DFT results

r2SCAN gives Ca3Au4Sb2 (space group C2/m) an electric field gradient (EFG) V$_{zz}$ at antimony nuclei of -19.6 ×10²¹ V/m², an EFG asymmetry parameter η at the Sb site of 0.39, a size of the Sb NMR quadrupolar coupling C$_{Q}$ of 258 MHz and a highest pure quadrupole resonance frequency of antimony of 75.2 MHz.